Calculated properties

Q: What does r2SCAN meta-GGA give for C15 LuFe2?
A: The electrons per atom (filled shells, Lu 5d) is 2.4, the band centre from the Fermi level (filled shells, Lu 5d) is -1.83 eV, the electrons per atom (filled shells, Lu 4f) is 14, the band centre from the Fermi level (filled shells, Lu 4f) is -3.94 eV, the electrons per atom (filled shells, Fe 3d) is 6.8 and the band centre from the Fermi level (filled shells, Fe 3d) is -1.92 eV.

Task: estimate the r2SCAN meta-GGA result for K4Zn2GeSi (Amm2, #38).
Answer: electrons per atom (filled shells, K 3p) 6.0, band centre from the valence band top (filled shells, K 3p) -15.35 eV, electrons per atom (filled shells, Zn 3d) 10, band centre from the valence band top (filled shells, Zn 3d) -7.16 eV, electrons per atom (filled shells, Ge 4s) 1.7 and band centre from the valence band top (filled shells, Ge 4s) -7.65 eV

Task: estimate the r2SCAN meta-GGA result for MgSnP2O7 (P21/c, #14).
Answer: electrons per atom (filled shells, O 2p) 5.1 and band centre from the valence band top (filled shells, O 2p) -3.94 eV

Task: estimate the r²SCAN+rVV10 result for Cs3LaI6 (P42/m, #84).
Answer: electrons per atom (filled shells, Cs 5p) 6.0, band centre from the valence band top (filled shells, Cs 5p) -7.18 eV, electrons per atom (filled shells, La 5d) 1.8, electrons per atom (filled shells, La 4f) 0.2, band centre from the valence band top (filled shells, La 4f) -0.51 eV and electrons per atom (filled shells, I 5p) 5.5

Task: estimate the r2SCAN meta-GGA result for Mn2Pt9Sn (P4/mmm, #123).
Answer: electrons per atom (filled shells, Sn 5p) 2.5 and band centre from the Fermi level (filled shells, Sn 5p) -5.30 eV

Task: estimate the r2SCAN meta-GGA result for monoclinic Sc2O3.
Answer: electrons per atom (filled shells, Sc 3d) 1.2, band centre from the valence band top (filled shells, Sc 3d) -2.54 eV, electrons per atom (filled shells, O 2p) 5.0 and band centre from the valence band top (filled shells, O 2p) -2.05 eV

Task: estimate the r²SCAN+rVV10 result for double perovskite Cs2AgInBr6.
Answer: electrons per atom (filled shells, In 5p) 1.5, electrons per atom (filled shells, Br 4p) 5.5 and band centre from the valence band top (filled shells, Br 4p) -1.87 eV

Q: What does r²SCAN+rVV10 give for C15H10Cl4N2O5 (P-1, #2)?
A: The electrons per atom (filled shells, C 2p) is 2.5, the band centre from the valence band top (filled shells, C 2p) is -5.05 eV, the electrons per atom (filled shells, H 1s) is 0.6, the band centre from the valence band top (filled shells, H 1s) is -6.54 eV, the electrons per atom (filled shells, O 2p) is 4.7 and the band centre from the valence band top (filled shells, O 2p) is -3.40 eV.